Simulation summary

1. rocksaline MgWN2: r2SCAN electronic contribution to the dielectric constant from r2SCAN 9.94